Computed values

Q: What does GGA-PBEsol give for Mn2FeZn in P4/mmm?
A: The density of states N(E) averaged over approximately EF ± 0.2 eV is 0.792 states/eV per atom, the average electron speed at the Fermi level is 2.567 10⁵ m/s, the spin polarization near the Fermi level is 31.89 % and the largest single-site spin moment (m_max) is 2.232 μB.

Task: estimate the GGA-PBEsol result for Sr2MgAg in P4mm.
Answer: density of states N(E) averaged over approximately EF ± 0.2 eV 0.535 states/eV per atom, average electron speed at the Fermi level 4.737 10⁵ m/s, Hill shear modulus 14.08 GPa, Hill-averaged Young's modulus 35.38 GPa, elastic stiffness constant C11 42.87 GPa and elastic stiffness constant C12 13.91 GPa

Task: estimate the OFR2 result for Pb2CaAsBr2Cl in P4/mmm (on the lattice of Pb2CaSbBr2Cl).
Answer: density of states N(E) averaged over approximately EF ± 0.2 eV 0.089 states/eV per atom

Q: What does HSE give for AgIn in P2_1/m?
A: The density of states N(E) averaged over approximately EF ± 0.2 eV is 0.263 states/eV per atom and the average electron speed at the Fermi level is 11.64 10⁵ m/s.